First-principles data

The (010) face of copper molybdate-III [#2] (4.8-Å-thick slab) was studied in DFT-PBEsol (remark: not the ground state; doubtful), where its surface energy equals 0.40 J/m².